Calculated properties

## rhombohedral NiPdIr2 (R-3m), (11-20) facet, 6.7 Å slab
r2SCAN results
theoretical band-gap energy: 0.00 eV

## zirconium monosulfide (ZrS), (100) surface slab, roughly 9 Å in thickness, outermost S sites occupied by Se
HISS results
theoretical band-gap energy: 0.00 eV

## orthorhombic distrontium silicate (Sr2SiO4) (Fddd), (010) facet, 10.2 Å slab
HSE06 results
theoretical band-gap energy: 3.93 eV

## Ta2Al3, (100) film, about 9 Å thick, with Ge for the outermost Al
HSE06 results
theoretical band-gap energy: 0.00 eV

## orthorhombic Ag2FeLa5 (Pbam), (100) facet, 9.1 Å slab
HSE06 results
theoretical band-gap energy: 0.00 eV

## TaNbGe (Pnma), (001) surface, 16.9 Å film
BEEF-vdW results
theoretical band-gap energy: 0.00 eV

## orthorhombic InAgAu2Y3Mg2 (Amm2), (110) facet, 7.7 Å slab
HSE06 results
theoretical band-gap energy: 0.00 eV

## orthorhombic Ga5Co6Hf (Cmmm), (010) facet, 18.3 Å slab
r2SCAN results
theoretical band-gap energy: 0.00 eV